| crystal | symmetry | system | functional | remark | calculated band gap [eV] | experimental value |
|---|---|---|---|---|---|---|
| trigonal SnHfS4 | P-3m1 | under biaxial strain of +1.6% in the (0001) plane | optB88-vdW | - | 0.84 | - |
| orthorhombic TaAgRb2S4 | Fddd | constrained to the Cs2AgTaS4 lattice | HSE06@PBE | - | 3.56 | - |
| hexagonal Mo3WN4 | P-6m2 | applied [11-20]–[1-100] shear of +1.2% | revPBE | - | 0.00 | - |
| orthorhombic Hf2BiKO6 | Pmm2 | - | r²SCAN | - | 3.85 | - |
| triclinic Al2GaInS5O | P1 | under biaxial strain of +3% in the (001) plane | PBE | - | 0.89 | - |
| CuPt-ordered InGaAs2 | R3m | +3.6% biaxial strain in the (0001) plane | PBE0 | doubtful: the run may have ended in a false, metastable or unconverged electronic or spin state | 0.93 | unstrained Ga0.5In0.5As (alloy, F-43m): band gap = 0.75 eV |
| hexagonal Mg2PCl | P-6m2 | - | r²SCAN | - | 1.68 | - |
| Tl3AsS3 | R3m | at 1 GPa | PBEsol | - | 0.54 | - |
| tetragonal Pb2ZrTiO6 (lead zirconate titanate 50/50) | P4/mmm | - | LDA | - | 2.15 | - |
| monoclinic RuNiCl6 | C2 | - | r²SCAN | - | 0.00 | - |
| TiS2 (titanium(IV) sulfide) | - | nanosheet | HSEsol | - | 0.67 | - |
| cubic W2CuO6 | Fm-3m | - | PBE | - | 0.00 | - |